[r²SCAN+rVV10] rhenium-doped 2H-MoTe2 (P63/mmc) at a doping level of 5.4×10²⁰ atoms/cm³ (4.17% Mo-site substitution), bulk layered crystal, periodic array of neutral dopants, at the undoped r2SCAN+rVV10 lattice, site symmetry mm2 (remark: not checked against measurements; another form is close in energy, and other methods may prefer it): mean bond distance between the rhenium atom and its first neighbours = 2.696 Å, smallest interatomic separation between Re and its nearest neighbors (NN) = 2.656 Å, maximum Re–ligand bond length = 2.716 Å, deviation of the rhenium position from the ideal site = 0.21 Å, total magnetic moment per dopant = 1 Bohr magnetons, mean NN distance d_NN of the replaced atom (undoped host) = 2.722 Å